r²SCAN+rVV10 gives tBuNH2 adsorbed on α-cristobalite SiO2(101) with 4.9 single silanols per nm² (coverage 0.61 per nm², intact) a surface deformation energy of 0.44 eV, an adsorbate contribution to the deformation energy of 0.01 eV, an interaction energy between the distorted adsorbate and distorted surface of -1.44 eV and a ΔEc,nl on adsorption (nonlocal dispersion term) of -0.24 eV.
r²SCAN+rVV10 predicts that Si₂Cl₆ adsorption on Si(100)-2×1 with a single Cl on each atom of every dimer (coverage 0.85 per nm², intact) has a surface deformation energy of 0.00 eV, an adsorbate contribution to the deformation energy of 0.07 eV, an interaction energy between the distorted adsorbate and distorted surface of -0.47 eV and a ΔEc,nl on adsorption (nonlocal dispersion term) of -0.36 eV.
r²SCAN+rVV10 predicts that XeF2 adsorbed on bare anatase TiO2(101) (coverage 0.86 per nm², intact) (remark: at best metastable, as a reacted form is lower in r2SCAN+rVV10) has a surface deformation energy of 0.13 eV, an adsorbate contribution to the deformation energy of 0.06 eV, an interaction energy between the distorted adsorbate and distorted surface of -1.04 eV, a ΔEc,nl on adsorption (nonlocal dispersion term) of -0.23 eV, a ΔZPVE upon adsorption of 0.02 eV and a highest harmonic ν̃ of the adsorbate of 556 cm^-1.
r²SCAN+rVV10 predicts that NH₃ on (2×1) Si₀.₅Ge₀.₅(100) with the dimer dangling bonds saturated by hydrogen, one H per dimer atom (coverage 0.82 per nm², intact) (remark: one random arrangement of the alloy) has a surface deformation energy of 0.01 eV, an adsorbate contribution to the deformation energy of 0.00 eV, an interaction energy between the distorted adsorbate and distorted surface of -0.28 eV, a ΔEc,nl on adsorption (nonlocal dispersion term) of -0.12 eV, a ΔZPVE upon adsorption of 0.04 eV and a highest harmonic ν̃ of the adsorbate of 3581 cm^-1.
r²SCAN+rVV10 gives N,N'-dimethyl-2,4-pentanediimine (enamine) adsorbed on hydroxylated α-Al2O3(0001), with 15.3 bridging OH per nm² (coverage 0.73 per nm², intact) a surface deformation energy of 0.11 eV, an adsorbate contribution to the deformation energy of 0.03 eV, an interaction energy between the distorted adsorbate and distorted surface of -1.21 eV and a ΔEc,nl on adsorption (nonlocal dispersion term) of -0.56 eV.
r²SCAN+rVV10 predicts that H2S adsorbed on amorphous HfO2 with 6.7 OH per nm² (coverage 0.84 per nm², intact) (remark: one small patch, and a learned potential made the glass) has a surface deformation energy of 0.10 eV, an adsorbate contribution to the deformation energy of 0.00 eV, an interaction energy between the distorted adsorbate and distorted surface of -0.73 eV, a ΔEc,nl on adsorption (nonlocal dispersion term) of -0.23 eV, a ΔZPVE upon adsorption of 0.07 eV and a highest harmonic ν̃ of the adsorbate of 2672 cm^-1.
r²SCAN+rVV10 gives HfBr₄ at the β-Si₃N₄(0001) surface with F and NH densities of 6.0 and 6.0 per nm² (coverage 0.67 per nm², intact) a surface deformation energy of 0.06 eV, an adsorbate contribution to the deformation energy of 0.20 eV, an interaction energy between the distorted adsorbate and distorted surface of -0.90 eV, a ΔEc,nl on adsorption (nonlocal dispersion term) of -0.45 eV, a ΔZPVE upon adsorption of 0.01 eV and a highest harmonic ν̃ of the adsorbate of 271 cm^-1.
r²SCAN+rVV10 gives XeF₂ on clean amorphous InGaZnO₄ (coverage 0.86 per nm², intact) (remark: one small patch, and a learned potential made the glass; at best metastable, as a reacted form is lower in r2SCAN+rVV10) a surface deformation energy of 0.11 eV, an adsorbate contribution to the deformation energy of 0.06 eV, an interaction energy between the distorted adsorbate and distorted surface of -1.26 eV, a ΔEc,nl on adsorption (nonlocal dispersion term) of -0.32 eV, a ΔZPVE upon adsorption of 0.02 eV and a highest harmonic ν̃ of the adsorbate of 483 cm^-1.